Simulation summary

Calculations on Cu$_2$MoRu [#123] (lattice parameters set to Ti$_2$MoRu values) with PBEsol yield an average nearest-neighbor distance ⟨d$_{NN}$⟩ of 2.650 Å and a Cu-site bond length averaged over the 14 nearest neighbours of 2.851 Å. Calculations on HfNbC$_2$ [#123] (lattice parameters set to TaNbC$_2$ values) with PBEsol yield an average nearest-neighbor distance ⟨d$_{NN}$⟩ of 2.222 Å and a Hf-site bond length averaged over the 6 nearest neighbours of 2.223 Å.